Calculated properties

* SiO<sub>2</sub>/Si(111) stack, Si atom (bonded to 1 H at 1.50 Å and 4 O at 1.65 to 1.78 Å; bonded to the added H; 5.1 Å into the amorphous SiO2 from the interface) at interstitial H (charge -1; 6.0 Å into the amorphous SiO2 from the interface) in a stack: r2SCAN ΔSCF on HSE06 geometries (remark: atoms' shifts narrowly missed their lab check; one small model of the interface; the frozen core made Si's shifts 12% too large in test molecules) Si 2p core-level shift relative to the same atom in the defect-free structure -1.98 eV
* 4H-SiC with a nitrided SiO<sub>2</sub> dielectric on its polar faces, Si atom (bonded to 4 C at 1.88 to 1.94 Å; 2.1 Å from the defect's centre; 3.1 Å into the 4H-SiC from the interface at the Si face (0001) of 4H-SiC) at interstitial H (charge +1; 4.5 Å into the 4H-SiC from the interface at the Si face (0001) of 4H-SiC) in a stack: HSE06 ΔSCF (remark: atoms' shifts narrowly missed their lab check; one small model of the interface; the frozen core made Si's shifts 12% too large in test molecules) Si 2p core-level shift relative to the mean binding energy inside defect-free 4H-SiC 0.86 eV
* 4H-SiC, (N<sub>C</sub>–B<sub>C</sub>) defect complex, 4H polytype, charge 0, on the C site with 4 Si at 1.89 Å and the C site with 4 Si at 1.88 to 1.90 Å, atom: Si with 2 C at 1.88 Å, 1 B at 1.89 Å and 1 N at 1.95 Å, 1.9 Å from the defect: r2SCAN ΔSCF (remark: such values missed their lab check; the frozen core may make Si's shifts 10 to 20% too large) silicon 2p core-electron binding energy minus its value at the same site in the defect-free lattice -0.13 eV, Si 2p BE shift referenced to the mean over Si sites in the pristine host -0.12 eV, initial-state Si 2p binding-energy shift with respect to the corresponding site in the pristine crystal -0.09 eV, final-state contribution to the Si 2p core-level shift relative to the same site in the perfect crystal -0.04 eV
* diamond cubic Si (space group Fd-3m), Sc on Si's site, charge +1, atom: Si with 3 Si at 2.32 to 2.46 Å and 1 Sc at 2.57 Å, 2.5 Å from the defect: HSE06 ΔSCF on r2SCAN geometries (remark: such values missed their lab check; one k-point can split like atoms by about 0.3 eV; the frozen core may make Si's shifts 10 to 20% too large) binding-energy shift of the Si 2p photoemission peak from its position in the defect-free material -0.39 eV
* SiO<sub>2</sub> on fully relaxed (001) Si<sub>0.75</sub>Ge<sub>0.25</sub>, Si atom (bonded to 1 O at 1.68 Å, 2 Ge at 2.38 to 2.41 Å and 1 Si at 2.42 Å; 1.3 Å into the Si0.75Ge0.25 from the interface) in a stack: PBEsol ΔSCF on HSE06 geometries (remark: atoms' shifts narrowly missed their lab check; one small model of the interface; the alloy is an ordered stand-in; the frozen core made Si's shifts 12% too large in test molecules) Si 2p binding energy shift relative to the average inside the Si<sub>0.75</sub>Ge<sub>0.25</sub> layer 0.82 eV, silicon 2p binding energy shift excluding final-state effects, measured from the average line inside the Si<sub>0.75</sub>Ge<sub>0.25</sub> 0.60 eV, Si 2p binding-energy shift due to final-state effects (reference: average line inside the Si<sub>0.75</sub>Ge<sub>0.25</sub>) 0.22 eV